Computed values

Nb2CAs MAX phase (space group P63/mmc), neutral missing C atom, 32-atom supercell, referenced to the pure elements | rSCAN (remark: doubtful: it includes the strain energy of another functional's geometry) | defect formation enthalpy ΔH_f: 1.91 eV
Zr10Al6O (space group P-31m), neutral Zr vacancy (site 3 of 3), 34-atom cell, from the pure elements | GGA-PBEsol (remark: doubtful: it includes the strain energy of another functional's geometry) | defect formation enthalpy ΔH_f: 2.49 eV
CsKAg4Cl4IBr (space group Pm), neutral O interstitial defect, 24-atom supercell, referenced to the pure elements | PBE+D3 (remark: doubtful: it includes the strain energy of another functional's geometry) | defect formation enthalpy ΔH_f: 0.84 eV
MoWS3Se (space group P3m1), neutral Mo vacancy (next to 6 S), 36-atom cell, from the pure elements | r²SCAN+D3(BJ) | defect formation enthalpy ΔH_f: 7.10 eV
indium gallium aluminum antimonide (InGaAlSb3) (space group P1), neutral antisite Ga on the In sublattice (site 1 of 2), 24-atom supercell, referenced to the pure elements | GGA-PBEsol (remark: doubtful) | defect formation enthalpy ΔH_f: -0.06 eV
tantalum tungsten molybdenum silicide (TaWMo2Si8) (space group Pmmm), neutral O interstitial defect, 24-atom supercell, referenced to the pure elements | GGA-PBEsol | defect formation enthalpy ΔH_f: 0.41 eV
K2As2SnS6 (space group P-3), neutral missing K atom, 33-atom supercell, referenced to the pure elements | GGA-PBE | defect formation enthalpy ΔH_f: 3.19 eV
In2Ga2Se3Te (space group P3m1), neutral Se-on-Te antisite, 32-atom cell, from the pure elements | PBE+D3(BJ) | defect formation enthalpy ΔH_f: -0.68 eV